DFT results

Calculations on (111) cleavage with H occupying interstitial sites on the fracture plane in Rh (space group Fm$\bar{3}$m) (31.98 H per nm² or 2 per primitive cell of the plane, neutral cell, cut between atomic planes 2.19 Å apart) with r²SCAN+rVV10 on r²SCAN geometries (remark: the guests' form in the crystal is probably only metastable) yield a change in relaxed cleavage energy per hydrogen atom (energy of segregation from the crystal to the cleaved surface, negative means embrittlement) of -0.78 eV and a relative change in relaxed work of separation with respect to the pure crystal of -75.4 %.